Calculated properties

HSE (33% exact exchange) defect energies in mass action gives 200 °C-grown CuI + 40% CuBr alloy (anion share 0.8, Li dopant at 10^18.5 atoms/cm³) a log10 of the p-type carrier density in 1/cm³ of 19.37.
VASP (PBEsol with hybrid band edges) gives lithium-doped ZnTe with a dopant concentration of 10^17 cm⁻³, grown at 900 °C and anion share 1 a log10 of the p-type carrier density in 1/cm³ of 17.64, a log10 of the compensating charge concentration in cm⁻³ of 15.49, a log10 of the solubility limit in cm⁻³ of 20.90 and a supersaturation (μ − μ$_{sat}$) of -0.917 eV.
VASP (PBEsol) gives CdTe co-doped with 10^19.9 cm⁻³ Na and 10^17.2 cm⁻³ Cl and grown at 650 °C with an anion share of 1 a log10 of the p-type carrier density in 1/cm³ of 19.10, a log10 of the compensating charge concentration in cm⁻³ of 18.98, a log10 of the solubility limit in cm⁻³ of 14.63 and a supersaturation (μ − μ$_{sat}$) of 0.217 eV.
HSE (33% exact exchange) defect energies with mass action predicts that CuGaSe$_2$ grown at 900 °C (anion share 1, Cu share 1) with Zn at a doping level of 10^20.4 cm⁻³ has a log10 of the p-type carrier density in 1/cm³ of 19.91 and a supersaturation (μ − μ$_{sat}$) of -0.0956 eV.
VASP (PBEsol with hybrid band edges) gives arsenic-doped MoTe$_2$ with a dopant concentration of 10^15.8 cm⁻³, grown at 800 °C and anion share 0.4 a log10 of the p-type carrier density in 1/cm³ of 15.32 and a supersaturation (μ − μ$_{sat}$) of -0.907 eV.
HSE (25% exact exchange, 33% in cubic BN) defect energies in mass action gives 1700 °C-grown diamond (C) B-doped to 10^19.9 cm⁻³ a log10 of the p-type carrier density in 1/cm³ of 18.57, a log10 of the solubility limit in cm⁻³ of 19.82 and a supersaturation (μ − μ$_{sat}$) of 0.0568 eV.
VASP (PBEsol with hybrid band edges) gives oxygen-doped CuI with a dopant concentration of 10^16.5 cm⁻³, grown at 250 °C and anion share 0.75 a log10 of the p-type carrier density in 1/cm³ of 18.82, a log10 of the compensating charge concentration in cm⁻³ of 17.28, a log10 of the solubility limit in cm⁻³ of 19.16 and a supersaturation (μ − μ$_{sat}$) of -0.366 eV.
VASP (PBEsol with hybrid band edges) gives tantalum-doped WS$_2$ with a dopant concentration of 10^20.6 cm⁻³, grown at 600 °C and anion share 0.1 a log10 of the p-type carrier density in 1/cm³ of 20.60, a log10 of the compensating charge concentration in cm⁻³ of 12.31 and a supersaturation (μ − μ$_{sat}$) of 0.280 eV.
Our DFT code (r2SCAN) gives 400 °C-grown GaAs + 20% GaSb alloy (anion share 0.55, Be dopant at 10^18.16 atoms/cm³) a log10 of the p-type carrier density in 1/cm³ of 18.16, an acceptor transition level relative to the VBM of 0.0181 eV and a supersaturation (μ − μ$_{sat}$) of -0.601 eV.
VASP (PBEsol) predicts that MoS$_2$ doped to 10^20.5 cm⁻³ with niobium, grown at 800 °C in 10^−1.5 bar of hydrogen with the anion chemical potential a fraction 0.8 of the way from the anion-poor to the anion-rich limit, and subsequently annealed at 475 °C (remark: hydrogen from H2 or its compound with the anion, whichever gives it the lower chemical potential) has a log10 of the p-type carrier density in 1/cm³ of 20.50, an acceptor transition level relative to the VBM of 0.0980 eV, a log10 of the solubility limit in cm⁻³ of 20.78 and a supersaturation (μ − μ$_{sat}$) of -0.178 eV.
VASP (PBEsol with hybrid band edges) predicts that zinc-doped GaSe with a dopant concentration of 10^17.8 cm⁻³, grown at 900 °C and anion share 0.9 has a log10 of the p-type carrier density in 1/cm³ of 15.32 and a supersaturation (μ − μ$_{sat}$) of -0.185 eV.
Our DFT code (r2SCAN) gives GaSb doped to 10^19 cm⁻³ with magnesium, grown at 600 °C in 10^−1 bar of hydrogen with the anion chemical potential a fraction 0.5 of the way from the anion-poor to the anion-rich limit, and subsequently annealed at 450 °C a log10 of the p-type carrier density in 1/cm³ of 19.04, a log10 of the solubility limit in cm⁻³ of 19.83 and a supersaturation (μ − μ$_{sat}$) of -0.266 eV.
Our DFT code (r2SCAN) gives beryllium-doped GaSb with a dopant concentration of 10^18.4 cm⁻³, grown at 450 °C and anion share 0.7 a log10 of the p-type carrier density in 1/cm³ of 18.40, an acceptor transition level relative to the VBM of 0.00997 eV and a supersaturation (μ − μ$_{sat}$) of -0.601 eV.
VASP (PBEsol with hybrid band edges) gives Ge with 40% Si, doped with 10^17.2 cm⁻³ Ga, grown at 900 °C a log10 of the p-type carrier density in 1/cm³ of 17.17 and a supersaturation (μ − μ$_{sat}$) of -1.14 eV.
HSE (25% exact exchange in Si, 33% in Ge) defect energies with mass action predicts that SiGe grown at 900 °C with 35% Ge and Ga doping of 10^19.5 cm⁻³ has a log10 of the p-type carrier density in 1/cm³ of 19.50, a log10 of the solubility limit in cm⁻³ of 20.07 and a supersaturation (μ − μ$_{sat}$) of -0.277 eV.
VASP (PBEsol) predicts that beryllium-doped BP with a dopant concentration of 10^19 cm⁻³, grown at 1100 °C and anion share 0.5 has a log10 of the p-type carrier density in 1/cm³ of 18.87, an acceptor transition level relative to the VBM of 0.0710 eV, a log10 of the compensating charge concentration in cm⁻³ of 13.06 and a supersaturation (μ − μ$_{sat}$) of -0.233 eV.